At the r²SCAN level, Ag3PSe4 (P-43m) (on the lattice of Ag3PS4) shows a mean distance to the closest neighbouring atom of 2.301 Å and a first-shell ⟨d⟩ at the Se site of 2.178 Å.

At the r²SCAN level, tetragonal VPd$_{5}$Si (#123) (on the lattice of TiPd5Si) shows a mean distance to the closest neighbouring atom of 2.530 Å and a ⟨d⟩ from the V site to its 12 NNs of 2.769 Å.